Computed values

| formula | symmetry | method | result |
|---|---|---|---|
| HfZr4Nb2N7 | C2/m | PBE | mean distance from Nb to its 6 nearest neighbours 2.274 Å |
| V2NbTa3AsP5 | Cm | PBEsol | mean distance from Nb to its 6 nearest neighbours 2.522 Å; mean distance from V to its 6 nearest neighbours 2.438 Å |